DFT results

compound  system  method  remark  ⁶³Cu anisotropic hyperfine constant b (A∥ = a + 2b) [MHz]
low quartz (SiO₂)  boron substituting for silicon paired with a copper interstitial defect, charge +1, spin 1/2, about C1 symmetry, nucleus: Cu with 3 O at 1.84 to 2.00 Å and 1 B at 2.53 Å, part of the defect and with the most spin  r2SCAN on HSE06 geometries  transition-metal guests' couplings missed their lab check; the orbital term is left out, and may be large  -234